DFT results

| compound | system | theory | remark | log10 of the uptake rate on Mo(110) over that on nitrided HfO2 (250 °C) | log10 of the uptake rate on Mo(110) over that on nitrided HfO2 (400 °C) | log10 of the uptake rate on Mo(110) over that on nitrided HfO2 (550 °C) |
|---|---|---|---|---|---|---|
| bare Mo(110) versus aminated monoclinic HfO2(001), with 3.8 bridging NH2 and 3.8 bridging OH per nm² | initial uptake of MoOCl4 with no inhibitor, precursor pressure of 10 Pa | transition-state theory on rev-vdW-DF2//r2SCAN+rVV10 (no better than guessing on published processes) | this method missed its lab check on sticking probabilities; first steps on ideal surfaces, not a film's selectivity; the slab has a lower form; this approach missed its lab check on selectivity; uptake on Mo(110) may be too high; uptake on nitrided HfO2 is rough | 0.6 | 1.0 | 1.3 |